compound, symmetry, case, theory, remark, calculated VBM–CBM gap [eV], measured
BaCF, C2/m, "+1.5% shear, axes [100] and [010]", r2SCANh, -, 4.36, -
FePd4Si2, R-3m, -, PBEsol+DMFT, -, 0.00, -
Mg14Si5O24, Pbam, +1% (001) biaxial strain, HISS, -, 7.78, -
corundum-type Mg4Ta2O9, P-3c1, -, TPSSh, -, 5.37, -
calcium lead copper oxide CaPbCu4O6, Pmm2, -, HSE06 hybrid DFT, -, 0.00, -
Lu3O4I, P4/mmm, -, HSE06 hybrid DFT, -, 2.56, -
uranium manganese germanide UMn2Ge2, I4/mmm, "ε_biax = +3.6% in the (001) plane, all other strains zero", HSE06 hybrid DFT, -, 0.00, "unstrained UMn2Ge2 (ThCr2Si2 type, I4/mmm): band gap = 0 eV (a metal, no gap)"
Sn6C5Si5, P3m1, -, r2SCAN meta-GGA, -, 0.00, -
CoAsS, P21/c, on the lattice of CoPS, HSE06 hybrid DFT, -, 0.93, "unstrained CoAsS (cobaltite, Pca21): band gap = 0.75 eV (298 K)"
intermetallic Au2CdZn, P4/mmm, initial structure: P4/mmm, MS1, -, 0.00, -
MoH3F3, R3m, at 8 GPa, GW (G₀W₀@PBE), -, 4.71, -
tin vanadium molybdenum telluride Sn2VMo2Te10, P-3m1, -, DFT-LDA, -, 0.00, -
BaGa2P2O7, R32, -, r2SCAN meta-GGA, doubtful: the cell's symmetry or starting geometry may have kept it from a lower structure, 3.73, -
tungsten silicide W3Si2, P4/mbm, in the Nb3Si2 lattice, HSE06 hybrid DFT, -, 0.00, -
Ag3AsSe3, R3c, -, HSE06@PBE, -, 1.40, -
intermetallic Ni2PdIn2, P3m1, in the Ni2CuIn2 lattice, PBEsol+DMFT, -, 0.00, -
PdPtSi2, P4mm, -0.5% uniaxial strain along [100], HSE03, -, 0.00, -
In3Se2S2, C2/m, -, r2SCAN meta-GGA, -, 0.00, -
intermetallic Pb9SnBi2, P4/mmm, in the In9SnBi2 lattice, DFT (PBEsol), -, 0.00, -
Cs2KRbMg2Cd2Sb4, Fmm2, +2.4% [100] uniaxial strain, M11, -, 4.79, -
γ-PbGe4O9, -, +2.4% [100] uniaxial strain, HSE06 hybrid DFT, -, 5.27, -
C12H6N2O2S, P2_1/c, at 4 GPa, PBE0, -, 3.30, -
Mg3Pd4Ga2, P-3m1, -1.2% biaxial strain in the (0001) plane, HSE12, -, 0.00, -
Sr2BaPBi, P4/mmm, -, M06-SX, doubtful: the gap is so narrow that the bands may be crossed or inverted, 0.13, -